{"formula": "ScTeI", "sg": "Pmmn", "case": "2D slab, N = 2 layers", "xc": "r2SCAN+rVV10", "electron affinity [eV]": 4.39}
{"formula": "Zr2VFe3", "sg": "P63/mmc", "xc": "GGA-PBEsol", "near-Fermi-level density of states (DOS, window half-width ≈ 0.4 eV) [states/eV per atom]": 1.155, "electron spin polarization in an energy window around E_F [%]": -14.26, "maximum site-projected spin moment [Bohr magnetons]": 1.090}
{"formula": "In2TeSe", "sg": "P63mc", "case": "sheet, 1 layer", "xc": "MACE-MPA-0+D3(BJ) (machine-learned potential)", "cleavage energy E_cl [J m-2]": 0.31}
{"formula": "Ir2CoPt", "sg": "P4mm", "case": "(110)-oriented surface, thickness t = 7.6 Å", "xc": "LDA", "remark": "doubtful", "net spin moment [μB per atom]": 0.36}
{"formula": "RhCu5Al6", "sg": "Cmmm", "xc": "GGA-PBEsol", "mean atomic volume [Å³ per atom]": 12.9}
{"formula": "Y2Sc5InN8", "sg": "P4/mmm", "case": "neutral nitrogen vacancy (next to 2 In, 2 Sc and 2 Y), 32 atoms per supercell", "xc": "r²SCAN", "calculated gap between the highest occupied and lowest unoccupied levels [eV]": 0.000}
{"formula": "Ti5AlSb2", "sg": "I4/mcm", "case": "(101) surface, 6.9 Å film", "xc": "HSE", "electron work function [eV]": 3.77}
{"formula": "SnPbSeTe", "sg": "C2", "xc": "r2SCAN+rVV10+SOC", "mean atomic volume [Å³ per atom]": 30.9}
{"formula": "RuRh2Ga3", "sg": "P4/mmm", "case": "neutral gallium vacancy (14-fold site), 24-atom supercell, referenced to the pure elements", "xc": "GGA-PBEsol", "formation energy E_f [eV]": 2.85}
{"formula": "Ca2NCl", "sg": "P63/mmc", "case": "(11-20) surface, 9.0 Å film", "xc": "HISS", "electron affinity [eV]": 1.54}
{"formula": "InGaS2", "sg": "P63mc", "case": "2D slab, N = 3 layers", "xc": "vdW-DF-cx", "remark": "doubtful", "electron affinity [eV]": 5.03}
{"formula": "Zr3Fe2Si3", "sg": "Cmcm", "case": "Ge substituting for Si (next to 2 Fe and 7 Zr), 1 in 18", "xc": "vdW-DF2", "remark": "doubtful: it includes the strain energy of another functional's geometry", "ΔE_sub [eV]": 0.25}
{"formula": "CsKSb3", "sg": "Fmmm", "case": "rubidium substitutional on potassium, site fraction 1/6", "xc": "OFR2", "remark": "doubtful: it includes the strain energy of another functional's geometry", "ΔE_sub [eV]": -0.03}
{"formula": "MgCdS2", "sg": "Pmmn", "xc": "HSE", "calculated smallest direct gap [eV]": 2.614}
{"formula": "CdIn11Al4Sb16", "sg": "I-4", "xc": "HSE", "calculated largest energy gap near the Fermi level [eV]": 0.712, "calculated gap between the highest occupied and lowest unoccupied levels [eV]": 0.000}
{"formula": "Zr2Rh2Ag", "sg": "P4/mbm", "case": "(100) surface, 3.7 Å film", "xc": "PBEsol+DMFT", "largest lasting magnetic moment of any d shell in the paramagnetic regime [Bohr magnetons]": 0.059, "maximum instantaneous local moment of a d shell [Bohr magnetons]": 1.248, "quasiparticle mass renormalization": 1.036}
{"formula": "InGa5Se5S", "sg": "Cm", "xc": "mBJ", "remark": "doubtful", "CBM effective mass [m0]": 0.21}
{"formula": "BaCaSb", "sg": "P4/nmm", "xc": "LDA", "remark": "doubtful: it includes the strain energy of another functional's geometry", "E_f [eV/atom]": -0.89}
{"formula": "AuInSn", "sg": "F-43m", "case": "(110)-oriented surface, thickness t = 9.3 Å", "xc": "HSE", "remark": "doubtful: it includes the strain energy of another functional's geometry", "surface energy σ [J m-2]": 0.52}
{"formula": "K2LiAlP2", "sg": "Ibam", "xc": "HSE", "remark": "doubtful: it includes the strain energy of another functional's geometry", "E_f [eV/atom]": -0.72}
{"formula": "NbW2", "sg": "Cmmm", "case": "(100)-oriented surface, thickness t = 9.5 Å", "xc": "GGA-PBEsol", "near-Fermi-level density of states (DOS, window half-width ≈ 0.2 eV) [states/eV per atom]": 0.880}
{"formula": "In4GaAlAs6", "sg": "Pm", "case": "neutral H interstitial, 24-atom cell", "xc": "r²SCAN", "largest displacement magnitude among host-lattice atoms [Å]": 0.504}
{"formula": "SiC (silicon carbide)", "sg": "P42/mnm", "xc": "PET-OMat-S (machine-learned potential)", "compression modulus [GPa]": 190, "measured": "SiC (β (cubic), F-43m): bulk modulus = 224 GPa"}
{"formula": "CuZn3Ga", "sg": "Cmcm", "case": "(100)-oriented surface, thickness t = 6.4 Å", "xc": "PET-OMat-S (machine-learned potential)", "surface energy σ [J m-2]": 0.72}
{"formula": "La3P2S", "sg": "P-3m1", "case": "(11-20)-oriented surface, thickness t = 4.2 Å", "xc": "r²SCAN", "surface energy σ [J m-2]": 1.08}
{"formula": "Fe4Co3", "sg": "R-3m", "case": "(0001) surface, 17.0 Å film", "xc": "HSEsol", "remark": "doubtful", "near-Fermi-level density of states (DOS, window half-width ≈ 0.2 eV) [states/eV per atom]": 0.261, "electron spin polarization in an energy window around E_F [%]": -8.64}
{"formula": "V2Pd5", "sg": "C2/c", "case": "(001) surface, 7.0 Å film", "xc": "r²SCAN", "near-Fermi-level density of states (DOS, window half-width ≈ 0.2 eV) [states/eV per atom]": 0.795, "electron spin polarization in an energy window around E_F [%]": 24.15, "maximum site-projected spin moment [Bohr magnetons]": 1.733}
{"formula": "Ti15In6Bi2As", "sg": "Fmmm", "xc": "r2SCAN+rVV10", "remark": "doubtful: it includes the strain energy of another functional's geometry", "alloy formation enthalpy from the I4/mmm parent compounds Ti5In2Bi and Ti5In2As [meV per atom]": 6.312}
{"formula": "KRbMnF5", "sg": "Pmmm", "xc": "B3PW91", "net spin moment [μB per atom]": 0.50}
{"formula": "Cs2PdI2Cl4", "sg": "I4/mmm", "case": "strontium substitutional on cesium, site fraction 1/8", "xc": "HSE", "remark": "doubtful: it includes the strain energy of another functional's geometry", "ΔE_sub [eV]": -1.16}
{"formula": "Mo3VS5Se3", "sg": "P3m1", "case": "neutral V-on-Mo antisite (site 2 of 3), 36-atom cell", "xc": "PBEsol+DMFT", "largest lasting magnetic moment of any d shell in the paramagnetic regime [Bohr magnetons]": 0.513, "maximum instantaneous local moment of a d shell [Bohr magnetons]": 1.841}
{"formula": "Ba2MgAu", "case": "film, in (110) orientation,, thickness ≈ 8 Å, indices referred to the ordered cell, Cu substituted for the outermost Au", "xc": "HSE", "calculated band-gap energy [eV]": 0.00}